Q: What does DFT (PBEsol) give for As3PRh4Ti4 (space group P-43m, #215)?
A: The speed of sound (shear waves, polycrystal) is 2.889 km/s, the Debye temperature from elastic constants is 381.8 K and the harmonic mean of the directional hole effective masses is 0.593 m0.

Q: What does PET-MAD-S 1.6 (machine-learned potential) give for Ca4PoTe3 (space group Pm-3m, #221)?
A: The speed of sound (shear waves, polycrystal) is 2.350 km/s and the Debye temperature from elastic constants is 241.4 K.

Q: What does PET-OMAD-S (machine-learned potential) give for TaMo5Pt10 (space group Immm)?
A: The speed of sound (shear waves, polycrystal) is 2.573 km/s and the Debye temperature from elastic constants is 346.8 K.

Q: What does MACE-MPA-0 (machine-learned potential) give for CuAg3Cd2Ge2S2Te6 (space group P1)?
A: The speed of sound (shear waves, polycrystal) is 1.479 km/s and the Debye temperature from elastic constants is 159.8 K.